Simulation summary

r2SCAN+rVV10 run on P42/nmc-phase Hf0.5Zr0.5O2 whose cation sites are 3.12% Ca and whose O sites are 1.56% vacant, the vacancies compensating the dopant, clamped to the polar phase's (111) plane at -1% biaxial strain, in its own lowest orientation, one quasi-random Zr16Hf15CaO63 cell (remark: the tetragonal cell is distorted, and is tetragonal only on average) finished: crystal density = 8.038 g/cm^3, effective polar phonon frequency ω_eff = 255 cm⁻¹
r2SCAN+rVV10 run on tetragonal ZrO2 in P42/nmc with La at 3.12% and Y at 3.12% of the cation sites and O vacancies at 1.56% of the O sites for charge neutrality, stress-free, one quasi-random Zr30LaYO63 cell finished: crystal density = 6.066 g/cm^3, effective polar phonon frequency ω_eff = 211 cm⁻¹
r2SCAN+rVV10 run on Hf0.5Zr0.5O2 in the monoclinic P21/c phase with cation-site fractions of 3.12% Y and 3.12% Ga and a compensating O-site vacancy fraction of 1.56%, stress-free, one quasi-random Hf15Zr15YGaO63 cell finished: crystal density = 7.790 g/cm^3, effective polar phonon frequency ω_eff = 341 cm⁻¹
r2SCAN+rVV10 run on ZrO2, tetragonal, S.G. P42/nmc, cation sites 12.5% La and 12.5% Ta, stress-free, one quasi-random Zr24La4Ta4O64 cell (remark: the tetragonal cell is distorted, and is tetragonal only on average) finished: crystal density = 6.671 g/cm^3, effective polar phonon frequency ω_eff = 226 cm⁻¹
r2SCAN+rVV10 run on Pca2_1 ZrO2 with 12.5 cat.% La clustered on adjacent cation sites and compensating V_O on 3.12% of O sites, stress-free, Zr28La4O62 cell (remark: the polar phase is strongly distorted) finished: crystal density = 6.034 g/cm^3, effective polar phonon frequency ω_eff = 232 cm⁻¹
r2SCAN+rVV10 run on polar orthorhombic (Pca21) Hf0.5Zr0.5O2 with Sm on 12.5% of the cation sites and compensating vacancies on 3.12% of the O sites, stress-free, one quasi-random Hf14Zr14Sm4O62 cell (remark: the polar phase is strongly distorted) finished: crystal density = 8.106 g/cm^3, effective polar phonon frequency ω_eff = 265 cm⁻¹
r2SCAN+rVV10 run on wurtzite AlN doped with 33.3% Lu on the cation sites, (0001) film at +1% biaxial strain, one quasi-random Al32Lu16N48 cell finished: crystal density = 6.129 g/cm^3, effective frequency of polar phonons polarised perpendicular to c = 570 cm⁻¹, effective frequency of polar phonons polarized along c = 465 cm⁻¹
r2SCAN+rVV10 run on polar orthorhombic (Pca21) Hf0.5Zr0.5O2 with Pb on 9.38% of the cation sites and compensating vacancies on 4.69% of the O sites, stress-free, one quasi-random Zr15Hf14Pb3O61 cell finished: crystal density = 8.295 g/cm^3, effective polar phonon frequency ω_eff = 286 cm⁻¹
rev-vdW-DF2 run on solid Ta(C19H33N3)(NMe2)3 (C19H33N3 has SMILES C1CCC(N=C([N-]C2CCCCC2)[N-]C2CCCCC2)CC1), molecular crystal, space group P-1, 2 formula units per primitive cell finished: calculated density = 1.493 g/cm^3
rev-vdW-DF2 run on solid In2(dmae)2(Me)4, molecular crystal, space group Pccn, 4 formula units per primitive cell finished: calculated density = 1.697 g/cm^3, smallest lattice constant = 10.200 angstrom, lattice constant along the cell axis of intermediate length = 11.511 angstrom, max(a, b, c) = 15.539 angstrom
r2SCAN+rVV10 run on polar orthorhombic (Pca21) Hf0.5Zr0.5O2 with Be on 3.12% of the cation sites and compensating vacancies on 1.56% of the O sites, (111) film at +2% biaxial strain, one quasi-random Zr16Hf15BeO63 cell finished: crystal density = 7.805 g/cm^3, effective polar phonon frequency ω_eff = 281 cm⁻¹
r2SCAN+rVV10 run on P42/nmc-phase Hf0.5Zr0.5O2 whose cation sites are 6.25% Ga and whose O sites are 1.56% vacant, the vacancies compensating the dopant, stress-free, one quasi-random Hf15Zr15Ga2O63 cell finished: crystal density = 8.148 g/cm^3, effective polar phonon frequency ω_eff = 185 cm⁻¹
PBEsol run on pentatitanium trisilicide (P63/mcm), anti-site disordering, long-range order parameter 0.76, where 1 is ordered and 0 random finished: crystal density = 4.42 g/cm^3, volume change relative to the perfect crystal with the same number of lattice sites (uncertainty at least 0.5 percentage points) = 0.9 %
rev-vdW-DF2 run on solid Zn2(C5H11N2)4 (C5H11N2 has SMILES C=C(C)[N-]N(C)C), molecular crystal, space group P21, 2 formula units per primitive cell finished: calculated density = 1.326 g/cm^3, lattice parameter (unique axis) = 8.825 angstrom
PBEsol run on dimolybdenum nitride (I41/amd), N lattice sites left vacant at random, 3.1 per 100 lattice sites, or 9% of the N sites (remark: the perfect host distorts too; even the perfect host changes shape in PBEsol, so it may not keep this structure) finished: crystal density = 9.70 g/cm^3, volume change relative to the perfect crystal with the same number of lattice sites (uncertainty at least 0.5 percentage points) = -1.8 %
r2SCAN+rVV10 run on tetragonal (P42/nmc) ZrO2 with uncompensated vacancies on 3.12% of the O sites, stress-free, Zr32O62 cell finished: crystal density = 6.069 g/cm^3, effective polar phonon frequency ω_eff = 214 cm⁻¹